Calculated properties

| Compound | System | Method | Remark | ΔE_ads of the co-adsorbed reactant pair (negative if favorable) [eV] |
|---|---|---|---|---|
| α-cristobalite SiO2(101) at a single-silanol coverage of 4.9 groups/nm² | etch step (*O)SiF3 + HCl(g) + H2O(g) → *OH + H2O(g) + SiClF3(g) (HCl breaking the last Si-O back bond, with H2O as the proton's relay; once the site has reacted with 2 HF), cell area 1.63 nm² | HSE06-D3(BJ)//r²SCAN+rVV10 with a ωB97M-V cluster correction | not checked against measurements; a proton is already shared or passed in the adsorbed state | -1.03 |